Calculated properties

Sr4Sm4Ga3AlO16 (space group P4mm) by r2SCAN -> magnitude of the exchange splitting of the conduction band edge 0.00 eV, interband spacing to the next-higher band at the electron band edge 0.77 eV, closest approach in energy of the top valence band to the next lower band around the VBM 0.00 eV, effective hole mass mh* along the direction of smallest mass 1.23 m_0, splitting between the spin-up and spin-down valence band maxima 0.00 eV, VB1–VB2 splitting at the VBM 0.00 eV
Sc4SbTe3 (space group I4/mmm) by r2SCAN+rVV10 -> magnetic moment 0.0 μB per atom
Mg2WMoN4 (space group P-6m2) by r2SCAN -> calculated bandgap 0.7 eV
FePdAl2 (space group P4/mmm) by a learned potential, on a structure that the potential relaxed and DFT didn't -> volume of the MLFF-optimized structure without DFT optimization 12.80 Å³/atom, E_f (MLIP energy and geometry, not DFT-relaxed) -0.591 eV per atom, ΔE_MLIP vs. competing phases (MLIP-relaxed, not DFT-relaxed) 41 meV/atom
Sc2V2O7 (space group Fd-3m), (331) surface by r2SCAN -> surface energy σ 0.9 J m⁻²
beta-GaS (space group P63/mmc) by r2SCAN -> electronic contribution to the dielectric constant from r2SCAN 5.52 [measured: electronic permittivity = 6.7 (hexagonal, in the basal plane)]
BeGa2GeAs4 (space group I-4), H at an interstitial site by r2SCAN+rVV10 -> Eb of one added H atom -1.74 eV, change in cell volume induced by one extra hydrogen atom 11.4 Å^3, change in the cell's net magnetic moment due to a single hydrogen interstitial 0.00 Bohr magnetons
MgAl2SnP4 (space group I-4) by r2SCAN -> V/N 23 Å³/atom
ScIr2Si2 (space group I4/mmm) by r2SCAN -> magnetic moment 0.0 μB per atom
LiMg7Sn3VO16 (space group P2) by r2SCAN -> V/N 11 Å³/atom
CsSrI3 (cesium strontium iodide) (space group Cmcm), (131) surface plane by r2SCAN -> surface energy σ 0.2 J m⁻²
Ga4NbO8 (space group C2/m) by r2SCAN -> V/N 11 Å³/atom